Calculated properties

When a F–N defect pair (F<sub>i</sub>–N<sub>O</sub>) in bixbyite In<sub>2</sub>O<sub>3</sub> [Ia-3, #206] (charge -1, spin 1/2, about C1 symmetry, nucleus: In with 5 O at 2.11 to 2.24 Å and 1 N at 2.19 Å, 2.19 Å from the atom with the most spin) is calculated with HSE06 (remark: a lower, rearranged state exists; the isotropic part lacks core polarization), the isotropic part of the ¹¹⁵In hyperfine interaction is -155 MHz and the axial hyperfine parameter b for indium-115 (with A∥ = a + 2b) is -2.45 MHz.